DFT results

Compound & Space group & Case & Method & Remark & Result \\
\hline
VTaC₂(1 0 0) surface & No. 12 & 6.5 Å slab & HSE06 & doubtful: it includes the strain energy of another functional's geometry & surface formation energy 1.51 J/m² \\
Rb₂CoI₄ & No. 11 & neutral Coᵢ defect, 28-site supercell & HSE06 & - & calculated occupied-unoccupied gap 0.932 eV; total spin magnetic moment of the cell 13 Bohr magnetons; maximum local spin moment 2.585 Bohr magnetons \\